Computed values

Q: What does r2SCAN give for BaCu3SbO5 in P4/nmm?
A: The calculated lowest direct bandgap is 0.20 eV.

Q: What does HSE06 give for Ba₂SiP₄ in I4̄2d?
A: The calculated lowest direct bandgap is 1.94 eV.